| formula | space group | system | functional | remark | ΔE_sub [eV] |
|---|---|---|---|---|---|
| La3Cu4Al4 | I-42m, tetragonal | Zn incorporated on the Cu sublattice, on 1 of 12 sublattice sites | r2SCAN+rVV10 | doubtful: it includes the strain energy of another functional's geometry | -0.18 |
| Pd6InSb | P-6m2, hexagonal | Zn incorporated on the In sublattice, on 1 of 6 sublattice sites | r2SCAN | - | 0.52 |
| ScInGaN3 | P3m1, trigonal | Cd incorporated on the Sc sublattice (site 2 of 2), on 1 of 6 sublattice sites | LDA | doubtful: it includes the strain energy of another functional's geometry | 6.09 |
| Hf2InN | R-3m | S substituting for N, 1 in 7 | MACE-MPA-0 (machine-learned potential) | - | 1.60 |
| Ga3Al3P4As2 | Cm | Ge substituting for Ga (site 3 of 3), 1 in 9 | PBEsol | - | 1.39 |
| BaRu2AsP | I4mm, tetragonal | Ge incorporated on the As sublattice, on 1 of 5 sublattice sites | PBEsol | - | 0.57 |
| Sc4AgCu2Ga | R-3m | Li substituting for Ag, 1 in 4 | HSE06 | - | 0.88 |
| Ga2AlAs3 | Cc, monoclinic | Sn incorporated on the As sublattice (site 3 of 3), on 1 of 24 sublattice sites | WC | doubtful: it includes the strain energy of another functional's geometry | 1.63 |
| RbScTe2 | R3m | Sb substituting for Te (site 2 of 2), 1 in 14 | r2SCAN | doubtful | 2.12 |
| AgNCO | P21/m, monoclinic | Br incorporated on the C sublattice, on 1 of 8 sublattice sites | LDA | doubtful: it includes the strain energy of another functional's geometry | 4.31 |
| gamma-titanium monoaluminide | - | Fe incorporated on the Al sublattice, on 1 of 16 sublattice sites | PET-OMat-S (machine-learned potential) | - | 0.65 |
| cesium nonachlorodibismuthate | P321, trigonal | Pb incorporated on the Bi sublattice, on 1 of 4 sublattice sites | PBEsol | - | 0.93 |
| ruthenium(VI) oxide | P6322, hexagonal | P incorporated on the O sublattice, on 1 of 18 sublattice sites | r2SCAN | - | -2.96 |
| Ba4PoI4 | C2/m, monoclinic | S incorporated on the I sublattice (5-fold site), on 1 of 12 sublattice sites | PBEsol | - | -0.89 |
| monoclinic InVO4 | C2/m | Sb substituting for In (site 1 of 2), 1 in 4 | PBEsol | - | 1.15 |
| Mo2GaC MAX phase | P63/mmc | Co substituting for Mo, 1 in 16 | PBEsol | - | 0.58 |